First-principles data

Task: estimate the DD-PBE0 on HSE06 geometries result for a vacancy of Al next to a vacancy of O in θ-Al2O3 (space group C2/m) (charge 0, spin 1/2, on the Al site with 4 O at a mean 1.77 Å and the O site with 3 Al at a mean 1.83 Å, about Cs symmetry, nucleus: Al with 4 O at 1.75 to 1.80 Å, 4.32 Å from the atom with the most spin, mean of 2 alike).
Answer: ²⁷Al C$_{Q}$ 5.54 MHz and Voronoi spin population of the atom 0.000 electrons

Task: estimate the HSE06 hybrid DFT result for C on N's site in wurtzite AlN (space group P63mc) (charge 0, spin 1/2, about Cs symmetry, nucleus: Al with 3 N at 1.87 to 1.92 Å and 1 C at 1.95 Å, 1.95 Å from the atom with the most spin, mean of 2 alike).
Answer: ²⁷Al C$_{Q}$ 4.06 MHz, quadrupole asymmetry parameter 0.30, Voronoi spin population of the atom 0.021 electrons, p-orbital spin population in the atom's PAW sphere 0.007 electrons and d-projected spin magnetization within the atom's PAW sphere 0.007 electrons